Simulation summary

crystalline W3NbC4 on amorphous Al2O3 was studied in DFT (r2SCAN) (remark: a learned potential made the glass; this method failed its lab check), where its effective gate work function φ_m,eff equals 4.131 eV.